- CaHfS3 [Pnma], (010) surface, ending in S over Hf, from the bulk band edges: DFT-r2SCAN VBM depth below vacuum 6.50 eV
- 4H-AlN(112̄0), terminated by AlN over AlN, from the bulk band edges: DFT-r2SCAN VBM depth below vacuum 6.30 eV
- HfZrO₄ (hafnium zirconium oxide) [No. 14], (010) slab, terminated by 2 O over HfZr, from the bulk band edges: DFT-r2SCAN VBM depth below vacuum 7.85 eV
- CsOH·3H2O [P21/c], (10-1) surface, ending in H over CsH, from the bulk band edges: r2SCAN+rVV10 VBM depth below vacuum 6.00 eV
- C₂₄H₂₈Nd₂O₂₆(001) [No. 2], terminated by O over H and HO, from the bulk band edges: DFT-HSE06 (remark: 4f levels left out) VBM depth below vacuum 5.92 eV
- Mg2ScCr3S8 [R-3m], (01-12) surface, ending in half a plane of Mg over 2 S, from the bulk band edges: DFT-HSE06 VBM depth below vacuum 6.21 eV
- Cs₂Mn(SO₄)₂·6H₂O(010) [No. 14], terminated by O over OH, from the bulk band edges: DFT-HSE06 VBM depth below vacuum 6.46 eV
- Y₃WO₇ (yttrium tungsten oxide) [No. 20], (001) slab, terminated by 2 O over YW, from the bulk band edges: DFT-HSE06 VBM depth below vacuum 4.38 eV
- Yb₂MgS₄ (ytterbium magnesium sulfide) [No. 227], (110) slab, terminated by YbMgS₂ over YbS₂, from the bulk band edges: DFT-r2SCAN VBM depth below vacuum 5.88 eV
- α-Si₃N₄(0001) [No. 159], terminated by 3 N over 3 Si, from the bulk band edges: DFT-HSE06 VBM depth below vacuum 7.78 eV
- FeRuO4 [P21/c], (10-1) surface, ending in 2 O over FeRu, from the bulk band edges: DFT-HSE06 VBM depth below vacuum 8.17 eV
- Zr-Pd-Ga-Bi compound Zr₂Pd₂GaBi [No. 122], (001) slab, terminated by Zr over GaBi, from the bulk band edges: DFT-HSE06 VBM depth below vacuum 4.27 eV